Simulation summary

Stillinger-Weber (force field) gives monoclinic Cd1 Hg5 Se2 Te4 (Cm) (under 2 GPa) a lowest zone-center optical phonon frequency (negative if imaginary) of 36.45 cm-1. PET-MAD-S 1.6 (machine-learned potential) predicts that rhombohedral Pb4 S4 Se1 Sn1 (R-3m) (ε<sub>biax</sub> = +2% in the (0001) plane, all other strains zero) has a lowest zone-center optical phonon frequency (negative if imaginary) of -53.09 cm-1. r²SCAN gives cubic Ca2 O6 Pb1 Ti1 (Fm-3m) a lowest zone-center optical phonon frequency (negative if imaginary) of -240.7 cm-1, an average electronic part of the relative permittivity of 4.941, a direction-averaged n(0) of 2.223 and an extraordinary minus ordinary refractive index of 0.000. GGA-PBEsol gives Al4NP3 (Amm2) (at 12 GPa) a lowest zone-center optical phonon frequency (negative if imaginary) of 49.21 cm-1.